Crystal; Symmetry; Case; Functional; Remark; E_form [eV]
orthorhombic Pb7Se4Te3; Immm; neutral Pb on the Se site (Pb_Se) (site 2 of 2), pure-element reservoirs, 28-atom supercell; HSE06; doubtful: it includes the strain energy of another functional's geometry; 3.1
monoclinic ZrSnS2Se2; Cc; neutral Se-site vacancy (V_Se) (next to 2 Sn and 1 Zr), pure-element reservoirs, 24-atom supercell; PET-MAD-S 1.6 (machine-learned potential); -; 1.4
Ti6CO2; Pnnm; neutral Ti vacancy (site 1 of 2), 36-atom cell, from the pure elements; HSE06; doubtful: it includes the strain energy of another functional's geometry; 3.6
MgHfNi4; F-43m; neutral H interstitial, 24-atom cell, from the pure elements; r2SCAN; -; 0.3
NbMo2Se4Te2; -; neutral Mo-site vacancy (V_Mo) (next to 6 Se) in a sheet, pure-element reservoirs, 27-atom supercell; PET-OMAD-S (machine-learned potential); -; 4.9
hexagonal Y6ZnTe2; P-62m; neutral Zn on the Te site (Zn_Te), pure-element reservoirs, 27-atom supercell; optB88-vdW; doubtful: it includes the strain energy of another functional's geometry; 2.4
tetragonal Cs3OsO4; I4/mmm; neutral Cs-site vacancy (V_Cs) (8-fold site), pure-element reservoirs, 32-atom supercell; PBEsol; -; 1.8
rhombohedral K3Ir2O6; R-3; neutral Ir-site vacancy (V_Ir) (site 2 of 3), pure-element reservoirs, 44-atom supercell; PBEsol; doubtful: the cells may be in different spin or electronic states, so their differences needn't come from the stated change; 2.7
tetragonal MgLaSb2; P4/nmm; neutral Mg on the Sb site (Mg_Sb) (8-fold site), pure-element reservoirs, 32-atom supercell; r2SCAN; -; 1.3
CsRbAg2ZrTe4; P2; neutral Ag vacancy (site 2 of 2), 36-atom cell, from the pure elements; r2SCAN+rVV10; -; 1.3
rhombohedral BaPt2CuGa4; R-3m; neutral Pt on the Ga site (Pt_Ga) (10-fold site), pure-element reservoirs, 32-atom supercell; PBEsol; -; 0.2
tetragonal RuCo2Al3; P4/mmm; neutral Al-site vacancy (V_Al) (8-fold site), pure-element reservoirs, 24-atom supercell; r2SCAN; doubtful; 4.2